Calculated properties

crystal	symmetry	method	computed bandgap energy [eV]
Sr2Y2O5	P21/m, monoclinic	DFT (r2SCAN)	3.20